Calculated properties

- parallel bilayer of GaSe-type GaTe in AbbA BccB stacking, stacking listed bottom to top, anions in uppercase: optB86b-vdW (remark: not checked against measurements) valence band maximum relative to the vacuum above -5.081 eV, conduction band minimum relative to the vacuum above -4.174 eV
- bilayer of GaSe-type GaInS2 (S-In-Ga-S from the bottom) on ZrS2 in AbC BccB stacking, stacking notation starts at the bottom, capitals mark anions, common in-plane lattice imposed on the layers: HSE06 on r2SCAN+rVV10 geometries (remark: not checked against measurements) valence band maximum relative to the vacuum above (at 0.24 of the way from Γ to K) -6.578 eV, share of the valence band maximum on layer 1 from the bottom 24 %, share of the valence band maximum on layer 2 from the bottom 76 %, conduction band minimum relative to the vacuum above (at M) -4.649 eV, share of the conduction band minimum on layer 1 from the bottom 99 %, share of the conduction band minimum on layer 2 from the bottom 1 %
- bilayer of GaSe-type GaInSe2 (Se-Ga-In-Se from the bottom) on SnSe2 in AbC AccA stacking, stacking notation starts at the bottom, capitals mark anions, common in-plane lattice imposed on the layers: HSE06 on r2SCAN+rVV10 geometries (remark: not checked against measurements) valence band maximum relative to the vacuum above (at 0.25 of the way from Γ to K) -6.483 eV, share of the valence band maximum on layer 1 from the bottom 15 %, share of the valence band maximum on layer 2 from the bottom 85 %, conduction band minimum relative to the vacuum above (at M) -5.331 eV, share of the conduction band minimum on layer 1 from the bottom 97 %, share of the conduction band minimum on layer 2 from the bottom 3 %
- a bilayer of GaSe-type GaInS2 (S-Ga-In-S from the bottom) on SnS2 in AbC AccA stacking, sites lettered from the bottom, anions in capitals, strained to a common lattice: optB86b-vdW (remark: not checked against measurements) valence band maximum relative to the vacuum above -6.668 eV, conduction band minimum relative to the vacuum above -5.731 eV
- bilayer of PtSSe (S-Pt-Se from the bottom) in AbC AbC stacking, stacking listed bottom to top, anions in uppercase: r2SCAN+rVV10 (remark: not checked against measurements) valence band maximum relative to the vacuum above (at 0.23 of the way from Γ to K) -5.092 eV, share of the valence band maximum on layer 1 from the bottom 54 %, share of the valence band maximum on layer 2 from the bottom 46 %, conduction band minimum relative to the vacuum above (at K) -4.224 eV, share of the conduction band minimum on layer 1 from the bottom 13 %, share of the conduction band minimum on layer 2 from the bottom 87 %
- Janus monolayer of SnS-type Sn$_{2}$STe with the SnS half above and the SnTe half below, optimized after seeding polar displacements: r²SCAN (remark: not checked against measurements) valence band maximum relative to the vacuum above -4.440 eV, conduction band minimum relative to the vacuum above -3.300 eV
- a 6-layer stack of MoS2 in AbA BcB CaC BcB CaC AbA stacking, sites lettered from the bottom, anions in capitals: optB86b-vdW (remark: not checked against measurements) valence band maximum relative to the vacuum above -5.568 eV, conduction band minimum relative to the vacuum above -4.621 eV
- bilayer of GaSe-type GaInS2 (S-Ga-In-S from the bottom) on HfSe2 in AbC AccA stacking, stacking notation starts at the bottom, capitals mark anions, common in-plane lattice imposed on the layers: rev-vdW-DF2 (remark: not checked against measurements) valence band maximum relative to the vacuum above -6.000 eV, conduction band minimum relative to the vacuum above -5.513 eV
- single-layer HfSe$_{2}$ capped with an oppositely oriented CdCl$_{2}$ monolayer in the AbC AcB arrangement, stacking notation starts at the bottom, capitals mark anions, common in-plane lattice imposed on the layers: rev-vdW-DF2 with spin-orbit coupling (remark: not checked against measurements) valence band maximum relative to the vacuum above (at Γ) -5.503 eV, share of the valence band maximum on layer 1 from the bottom 100 %, share of the valence band maximum on layer 2 from the bottom 0.00 %, conduction band minimum relative to the vacuum above (at M) -5.086 eV, share of the conduction band minimum on layer 1 from the bottom 100 %, share of the conduction band minimum on layer 2 from the bottom 0.00 %
- Al$_{2}$Se$_{3}$ analogue of monolayer α-In$_{2}$Se$_{3}$, polar starting point (bottom metal in tetrahedra, top metal in octahedra), relaxed: GGA-PBEsol (remark: not checked against measurements; another form is lower than the polar one) valence band maximum relative to the vacuum above -6.457 eV, conduction band minimum relative to the vacuum above -4.904 eV
- a bilayer of PtSSe (Se-Pt-S from the bottom) on GaS in AbbA BcA stacking, sites lettered from the bottom, anions in capitals, strained to a common lattice: rev-vdW-DF2 (remark: not checked against measurements) valence band maximum relative to the vacuum above -6.548 eV, conduction band minimum relative to the vacuum above -5.028 eV
- vertically stacked bilayer of HfSSe over SnS$_{2}$ (HfSSe ordered S-Hf-Se from below) in AbC AbC stacking, stacking notation starts at the bottom, capitals mark anions, common in-plane lattice imposed on the layers: r2SCAN+rVV10 (remark: not checked against measurements) valence band maximum relative to the vacuum above (at Γ) -6.118 eV, share of the valence band maximum on layer 1 from the bottom 0.00 %, share of the valence band maximum on layer 2 from the bottom 100 %, conduction band minimum relative to the vacuum above (at M) -5.250 eV, share of the conduction band minimum on layer 1 from the bottom 71 %, share of the conduction band minimum on layer 2 from the bottom 29 %
- parallel bilayer of H-WTe2 on ZrS2 in AbC BcB stacking, stacking notation starts at the bottom, capitals mark anions, common in-plane lattice imposed on the layers: HSE06 on r2SCAN+rVV10 geometries (remark: not checked against measurements; rough, as the gap is nearly or fully closed) valence band maximum relative to the vacuum above (at K) -5.070 eV, share of the valence band maximum on layer 1 from the bottom 0.00 %, share of the valence band maximum on layer 2 from the bottom 100 %, conduction band minimum relative to the vacuum above (at M) -5.056 eV, share of the conduction band minimum on layer 1 from the bottom 98 %, share of the conduction band minimum on layer 2 from the bottom 2 %
- bilayer of MoSiGeN4 (N-Ge-N-Mo-N-Si-N from the bottom) on MoSiGeN4 (N-Si-N-Mo-N-Ge-N from the bottom) in AbBcBbA BcCaCcB stacking, stacking listed bottom to top, anions in uppercase: optB86b-vdW (remark: not checked against measurements) valence band maximum relative to the vacuum above -5.207 eV, conduction band minimum relative to the vacuum above -4.014 eV
- van der Waals homobilayer of MgBr$_{2}$ (twist angle θ = 0°, AbC BcA stacking), stacking listed bottom to top, anions in uppercase: optB86b-vdW (remark: not checked against measurements) valence band maximum relative to the vacuum above -7.441 eV, conduction band minimum relative to the vacuum above -2.831 eV
- bilayer of H-MoSTe (S-Mo-Te from the bottom) in AbA CbC stacking, stacking listed bottom to top, anions in uppercase: r2SCAN+rVV10 (remark: not checked against measurements; rough, as the gap is nearly or fully closed) valence band maximum relative to the vacuum above (at Γ) -3.459 eV, share of the valence band maximum on layer 1 from the bottom 98 %, share of the valence band maximum on layer 2 from the bottom 2 %, conduction band minimum relative to the vacuum above (at K) -3.448 eV, share of the conduction band minimum on layer 1 from the bottom 0.00 %, share of the conduction band minimum on layer 2 from the bottom 100 %
- a 6-layer stack of WS2 in AbA BcB CaC BcB CaC AbA stacking, sites lettered from the bottom, anions in capitals: rev-vdW-DF2 (remark: not checked against measurements) valence band maximum relative to the vacuum above -5.429 eV, conduction band minimum relative to the vacuum above -4.381 eV
- vertically stacked bilayer of PtSSe over ZrS$_{2}$ (PtSSe ordered Se-Pt-S from below) in AbC AbC stacking, stacking notation starts at the bottom, capitals mark anions, common in-plane lattice imposed on the layers: HSE06 on r2SCAN+rVV10 geometries (remark: not checked against measurements) valence band maximum relative to the vacuum above (at 0.41 of the way from Γ to K) -6.956 eV, share of the valence band maximum on layer 1 from the bottom 4 %, share of the valence band maximum on layer 2 from the bottom 96 %, conduction band minimum relative to the vacuum above (at M) -5.941 eV, share of the conduction band minimum on layer 1 from the bottom 99 %, share of the conduction band minimum on layer 2 from the bottom 1 %
- α-In$_{2}$Se$_{3}$-type In$_{2}$S$_{3}$ bilayer with AcBbA BcCaB stacking and the fourfold-coordinated cations of both layers next to the interface, P = 8 GPa along the layer normal, ABC notation starting at the bottom, uppercase for anion sites: LDA (remark: not checked against measurements; a layer's own planes slip at some shifts, so it may keep its form only by symmetry) valence band maximum relative to the vacuum above -7.233 eV, conduction band minimum relative to the vacuum above -6.227 eV
- bilayer of ZrSSe (Se-Zr-S from the bottom) on ZrSSe (S-Zr-Se from the bottom) in AbC AbC stacking, stacking listed bottom to top, anions in uppercase: HSE06 on r2SCAN+rVV10 geometries (remark: not checked against measurements) valence band maximum relative to the vacuum above (at Γ) -6.407 eV, share of the valence band maximum on layer 1 from the bottom 50 %, share of the valence band maximum on layer 2 from the bottom 50 %, conduction band minimum relative to the vacuum above (at M) -5.000 eV, share of the conduction band minimum on layer 1 from the bottom 50 %, share of the conduction band minimum on layer 2 from the bottom 50 %
- bilayer of GaSe-type In2SSe (S-In-In-Se from the bottom) in AbbA CbbC stacking, stacking listed bottom to top, anions in uppercase: rev-vdW-DF2 (remark: not checked against measurements) valence band maximum relative to the vacuum above -5.834 eV, conduction band minimum relative to the vacuum above -4.796 eV
- 4-layer GaSe stack with AbbA BccB AbbA BaaB stacking, stacking listed bottom to top, anions in uppercase: rev-vdW-DF2 with spin-orbit coupling (remark: not checked against measurements) valence band maximum relative to the vacuum above (at 0.11 of the way from Γ to K) -5.401 eV, share of the valence band maximum on layer 1 from the bottom 16 %, share of the valence band maximum on layer 2 from the bottom 37 %, share of the valence band maximum on layer 3 from the bottom 34 %, share of the valence band maximum on layer 4 from the bottom 13 %, conduction band minimum relative to the vacuum above (at Γ) -4.392 eV
- a bilayer of GaSe-type Ga2SeTe (Te-Ga-Ga-Se from the bottom) on SnSe2 in AbC AccA stacking, sites lettered from the bottom, anions in capitals, strained to a common lattice: optB86b-vdW (remark: not checked against measurements; rough, as the gap is nearly or fully closed) valence band maximum relative to the vacuum above -5.377 eV, conduction band minimum relative to the vacuum above -5.377 eV
- two-layer HfSSe on HfSe$_{2}$ heterostructure in the AbC BaC stacking, with Se-Hf-S sequence from the bottom in the top layer, stacking notation starts at the bottom, capitals mark anions, common in-plane lattice imposed on the layers: LDA (remark: not checked against measurements) valence band maximum relative to the vacuum above -5.528 eV, conduction band minimum relative to the vacuum above -5.365 eV
- bilayer of one H-MoTe$_{2}$ layer on one polar CuBiP$_{2}$S$_{6}$ layer, √3×√3 on 1×1 cells, rotated by 30°, the polar layer strained to fit, the polar layer's dipole away from H-MoTe2, which lies on its side without the Cu: rev-vdW-DF2 (remark: not checked against measurements) valence band maximum relative to the vacuum above -5.087 eV, conduction band minimum relative to the vacuum above -4.189 eV
- an antiparallel bilayer of MgI2 in AbC AcB stacking, sites lettered from the bottom, anions in capitals: rev-vdW-DF2 with spin-orbit coupling (remark: not checked against measurements) valence band maximum relative to the vacuum above (at Γ) -6.161 eV, share of the valence band maximum on layer 1 from the bottom 55 %, share of the valence band maximum on layer 2 from the bottom 45 %, conduction band minimum relative to the vacuum above (at M) -3.010 eV, share of the conduction band minimum on layer 1 from the bottom 36 %, share of the conduction band minimum on layer 2 from the bottom 64 %
- ZrSSe (S-Zr-Se from the bottom) on ZrS$_{2}$ bilayer in AbC BcA stacking, stacking notation starts at the bottom, capitals mark anions, common in-plane lattice imposed on the layers: optB86b-vdW (remark: not checked against measurements) valence band maximum relative to the vacuum above -5.898 eV, conduction band minimum relative to the vacuum above -5.539 eV
- a bilayer of GaSe-type Ga2SeTe (Te-Ga-Ga-Se from the bottom) on ZrSe2 in AbC BccB stacking, sites lettered from the bottom, anions in capitals, strained to a common lattice: rev-vdW-DF2 with spin-orbit coupling (remark: not checked against measurements; rough, as the gap is nearly or fully closed) valence band maximum relative to the vacuum above (at Γ) -4.993 eV, share of the valence band maximum on layer 1 from the bottom 2 %, share of the valence band maximum on layer 2 from the bottom 98 %, conduction band minimum relative to the vacuum above (at M) -5.297 eV, share of the conduction band minimum on layer 1 from the bottom 98 %, share of the conduction band minimum on layer 2 from the bottom 2 %
- bilayer of BiTeI (Te-Bi-I from the bottom) on BiTeI (I-Bi-Te from the bottom) in AcB CaB stacking, stacking listed bottom to top, anions in uppercase: optB86b-vdW (remark: not checked against measurements) valence band maximum relative to the vacuum above -5.651 eV, conduction band minimum relative to the vacuum above -4.516 eV
- parallel bilayer of GaSe-type InS in AbbA BccB stacking, stacking listed bottom to top, anions in uppercase: rev-vdW-DF2 (remark: not checked against measurements) valence band maximum relative to the vacuum above -6.300 eV, conduction band minimum relative to the vacuum above -5.015 eV
- 5-layer stack of H-MoTe2 in AbA CaC BcB CaC AbA stacking, stacking listed bottom to top, anions in uppercase: rev-vdW-DF2 (remark: not checked against measurements) valence band maximum relative to the vacuum above -5.056 eV, conduction band minimum relative to the vacuum above -4.241 eV
- an antiparallel bilayer of WGe2N4 in AbBcBbA BaAcAaB stacking, sites lettered from the bottom, anions in capitals: rev-vdW-DF2 (remark: not checked against measurements) valence band maximum relative to the vacuum above -5.448 eV, conduction band minimum relative to the vacuum above -4.244 eV